Computed values

Task: estimate the HSE06 + spin-orbit coupling result for electrons in Cd4NaP3 (R-3m).
Answer: Seebeck coefficient at 600 K (doping 1e+18 per cm³) -296 μV/K, Seebeck coefficient at 600 K (doping 1e+19 per cm³) -138 μV/K and Seebeck coefficient at 600 K (doping 1e+20 per cm³) -72 μV/K

Q: What does HSE06 + spin-orbit coupling give for electrons in stannite copper cadmium tin sulfide?
A: The Seebeck coefficient at 600 K (doping 1e+18 per cm³) is -350 μV/K, the Seebeck coefficient at 600 K (doping 1e+19 per cm³) is -168 μV/K and the Seebeck coefficient at 600 K (doping 1e+20 per cm³) is -56 μV/K.

Q: What does HSE06 + spin-orbit coupling give for holes in InTi2C MAX phase?
A: The Seebeck coefficient at 600 K (doping 1e+18 per cm³) is 12 μV/K, the Seebeck coefficient at 600 K (doping 1e+19 per cm³) is 12 μV/K, the Seebeck coefficient at 600 K (doping 1e+20 per cm³) is 12 μV/K and the Seebeck coefficient at 600 K (doping 1e+21 per cm³) is 12 μV/K.

Q: What does HSE06 + spin-orbit coupling give for holes in AuYBaSe3 (Cmcm)?
A: The Seebeck coefficient at 600 K (doping 1e+18 per cm³) is 530 μV/K, the Seebeck coefficient at 600 K (doping 1e+19 per cm³) is 335 μV/K, the Seebeck coefficient at 600 K (doping 1e+20 per cm³) is 170 μV/K and the Seebeck coefficient at 600 K (doping 1e+21 per cm³) is 68 μV/K.